{"formula": "c-zirconium(IV) nitride", "case": "(4 1 1)-oriented surface", "xc": "r2SCAN", "remark": "may be polar", "surface energy σ [J m-2]": 2.25}
{"formula": "Ti7GeO16", "sg": "Pc", "case": "(1 0 -1)-oriented surface", "xc": "r2SCAN", "surface energy σ [J m-2]": 1.16}
{"formula": "TaHf4ScGe4", "sg": "P4/m", "case": "(1 1 0)-oriented surface", "xc": "PBEsol", "surface energy σ [J m-2]": 1.91}
{"formula": "CuAg2PTe4", "sg": "I-4", "case": "(0 0 1)-oriented surface", "xc": "r2SCAN+rVV10", "surface energy σ [J m-2]": 0.46}
{"formula": "SrInReO6", "sg": "P-31c", "case": "(11-24) surface", "xc": "r2SCAN", "surface energy σ [J m-2]": 0.73}
{"formula": "Sn4Sc5", "sg": "Pnma", "case": "(1 0 1)-oriented surface", "xc": "r2SCAN", "surface energy σ [J m-2]": 1.03}
{"formula": "RhCu2O5", "sg": "C2/c", "case": "(1 0 0)-oriented surface", "xc": "r2SCAN", "surface energy σ [J m-2]": 0.79}
{"formula": "ZrHf3N", "sg": "Cm", "case": "(0 0 1)-oriented surface", "xc": "r2SCAN", "surface energy σ [J m-2]": 1.95}
{"formula": "antimony triazide", "sg": "P-1", "case": "(1 2 1)-oriented surface", "xc": "r2SCAN+rVV10", "surface energy σ [J m-2]": 0.19}
{"formula": "Fe3Al4", "sg": "I4/mmm", "case": "(001) surface", "xc": "r2SCAN", "surface energy σ [J m-2]": 1.28}
{"formula": "Hf7PdBaO16", "sg": "P1", "case": "(1 1 -1)-oriented surface", "xc": "r2SCAN", "remark": "may be polar", "surface energy σ [J m-2]": 1.03}
{"formula": "NbHf3O", "sg": "Pm-3m", "case": "(1 0 0)-oriented surface", "xc": "r2SCAN+rVV10", "surface energy σ [J m-2]": 2.11}